Calculated properties

HSE06 run on ordered Li₃As₀.₅Sb₀.₅(11-20) slab (P-6m2, No. 187), 4.5-Å-thick slab finished: electron affinity (EA) = 2.21 eV
HISS+SOC run on BaAl₂S₄(100) slab (P4/nbm, No. 125), 3.8-Å-thick slab finished: electron affinity (EA) = 2.50 eV
SCAN+rVV10 run on RbCrSe₂(11-20) slab (R3m, No. 160), 5.7-Å-thick slab (remark: doubtful: the cell's symmetry or starting geometry may have kept it from a lower structure) finished: electron affinity (EA) = 3.16 eV
PBEsol run on CaBi₂S₄, neutral Bi vacancy in a sheet, 28 atoms/cell (remark: doubtful) finished: electron affinity (EA) = 5.36 eV